We ran ωB97X-D3(BJ) on gaseous Sc(NH2)(OiPr)2 (name: amidodiisopropoxoscandium) and found that its r(Sc-N) is 2.003 Å, its distance from central Sc to ligand O is 1.877 Å, its angle N-Sc-O is 119 degrees and its θ(O–Sc–O) is 122 degrees.